Computed values

With mTASK, we obtain for Hf₃SiC (space group Cmcm, No. 63) a N(E) within ~0.2 eV of E_F of 0.420 states/eV per atom. With GGA-PBEsol, we obtain for MoCu₃ intermetallic (space group Fm3̄m, No. 225) a N(E) within ~0.2 eV of E_F of 0.775 states/eV per atom and an avg. Fermi velocity v_F of 2.544 10⁵ m/s. With PET-OMat-S (machine-learned potential), we obtain for PdNi₆Cu₂In₃ intermetallic (space group P3m1, No. 156) a stiffness matrix element C11 of 228.1 GPa, a stiffness matrix element C12 of 119.9 GPa, a stiffness matrix element C13 of 86.73 GPa, a stiffness matrix element C33 of 215.4 GPa and a stiffness matrix element C44 of 20.09 GPa. Calculations on Mg₂Zn₃SSe₄ (space group R3m, No. 160) with GGA-PBEsol yield an average volume per atom of 23.1 Å3/atom. With AM05, we obtain for MgLa₂SiO₆ (space group R3̄, No. 148) (under biaxial strain of -1.2% in the (0001) plane) a theoretical E_g^dir of 4.102 eV. With rev-vdW-DF2+SOC, we obtain for Nb₂VS₂Se₄ (space group P3m1, No. 156) a theoretical VBM–CBM gap of 0.00 eV. With vdW-DF-cx, we obtain for La2Ir3RhGe4 (space group P-4m2) (at 5 GPa) a N(E) within ~0.2 eV of E_F of 0.565 states/eV per atom. Calculations on Nb₄MoSi₃C₈ (space group P3m1, No. 156) (under biaxial strain of -1.6% in the (0001) plane) with r²SCAN yield an average volume per atom of 12.3 Å3/atom. With MACE-MPA-0 (machine-learned potential), we obtain for Rb₂Al₂As₂O (space group C2/m, No. 12) a K_0 of 31 GPa. Calculations on ordered Hf₀.₇₅Zr₀.₂₅O₂ (space group P1̄, No. 2) with r²SCAN yield an average volume per atom of 9.9 Å3/atom. Calculations on Al3N2As (space group Cmc21) with HSE yield a longest center-to-vertex distance in the N coordination polyhedron of 1.951 Å. With r²SCAN, we obtain for IrCo₆ intermetallic (space group R3̄m, No. 166) a net magnetization of 1.71 μ_B/atom. Calculations on caesium uranate (Cs₂UO₄) (space group I4/mmm, No. 139) (under biaxial strain of +2.25% in the (001) plane) with HSE yield a theoretical E_g^dir of 3.760 eV. Calculations on Hf₄Ru₃Zn intermetallic (space group P4/mmm, No. 123) (P = 8 GPa) with r²SCAN yield an average volume per atom of 16.4 Å3/atom. Calculations on lead manganese tungsten oxide (PbMnWO₆) (space group P312, No. 149) with GGA-PBEsol yield a net magnetization of 0.33 μ_B/atom. With PET-OMat-S (machine-learned potential), we obtain for FePd₃Ni₄ intermetallic (space group I4/mmm, No. 139) a stiffness matrix element C44 of 106.7 GPa, a Poisson's ratio (Voigt–Reuss–Hill average) of 0.308, an aggregate compressional wave velocity V_P of 5.257 km s⁻¹, a transverse wave speed c_T in a polycrystalline solid of 2.769 km s⁻¹ and an elastic Debye temperature θ_D of 394.9 K. Calculations on C₆H₂B₂Cl₂O₄ (space group P1̄, No. 2) (P = 2 GPa) with rVV10 yield a theoretical VBM–CBM gap of 3.05 eV. Calculations on Al4Ru5 (space group I4/mmm) with GGA-PBEsol yield an average volume per atom of 14.2 Å3/atom. With SevenNet-l3i5 (machine-learned potential), we obtain for Rb2MnI6 (space group Fm-3m) (remark: without LO-TO splitting) a top zone-centre optical mode of 184 1/cm. Calculations on Ga5Al3Se7S (space group P3m1) (at 0.5 GPa) with mTASK (remark: doubtful) yield an effective mass of electrons of 0.64 m0. Calculations on lithium orthoarsenate (Li₃AsO₄) (space group P4̄3n, No. 218) with HSE yield a theoretical VBM–CBM gap of 5.97 eV. Calculations on Fe3Co2 (space group P-3m1) (-4.5% biaxial strain in the (0001) plane) with GGA-PBEsol yield a lattice strain perpendicular to the (0001) planes of 4.553 %. With r²SCAN+SOC, we obtain for Ta₈Ru₃Zn intermetallic (space group P4/mmm, No. 123) a formation energy from the elements of -0.23 eV/atom. Calculations on BiInSe3 (space group R3m) with r²SCAN+D3(BJ) yield an average volume per atom of 27.2 Å3/atom. With TM, we obtain for Nb₂Co₂GaBi intermetallic (space group I4̄2d, No. 122) (remark: doubtful: it includes the strain energy of another functional's geometry) a formation energy from the elements of -0.20 eV/atom. Calculations on Cu2Se (space group P-3m1) with MACE-MPA-0 (machine-learned potential) yield a stiffness matrix element C11 of 126.1 GPa, a stiffness matrix element C12 of 67.36 GPa, a stiffness matrix element C13 of 63.09 GPa, a stiffness matrix element C33 of 95.02 GPa and a stiffness matrix element C44 of 14.98 GPa. Calculations on barium niobium boride (BaNbB₄) (space group P6/mmm, No. 191) with GGA-PBEsol yield a frequency of the lowest Γ-point optical mode (negative values denote imaginary frequencies) of 112.0 1/cm. Calculations on Fe₂Pd₆Au intermetallic (space group Fmmm, No. 69) (FM ordering) with DFT-LDA (remark: doubtful: it includes the strain energy of another functional's geometry) yield a formation energy from the elements of -0.03 eV/atom. With GGA-PBEsol, we obtain for Zn₄S₂SeTe (space group Pm, No. 6) a theoretical E_g^dir of 0.652 eV. Calculations on ordered Ga₀.₆Al₀.₄As (space group I4̄m2, No. 119) ([100] axis strained uniaxially by +3%) with TPSS yield an effective mass of electrons of 0.06 m0. Calculations on Li₂Ba₂PBi (space group P6̄m2, No. 187) with HSE yield a theoretical VBM–CBM gap of 1.17 eV. With vdW-DF3-opt2, we obtain for strontium gold arsenide (SrAuAs) (space group P6̄m2, No. 187) (P = 0.5 GPa) a N(E) within ~0.2 eV of E_F of 0.145 states/eV per atom.